{"formula": "Ge6Se5Te", "sg": "C2/m", "case": "+3% [100] uniaxial strain", "xc": "r²SCAN", "remark": "doubtful: the cells may differ in a second way, such as a distortion that only some of them made, so their differences needn't come from the stated change", "volume [Å³ per atom]": 23.6}